Compound; Symmetry; System; Functional; Magnetic moment of Sc (in the lowest state) [μB]; Relaxation volume (in the lowest state) [Å³]; Shortest Sc-V distance (in the lowest state) [Å]; Shortest Sc-Al distance (in the lowest state) [Å]
V2AlC; P63/mmc; Sc migration by the vacancy mechanism, on Al's site, paired with a vacancy of Al; r²SCAN; 0; 5.7; 2.77; 2.91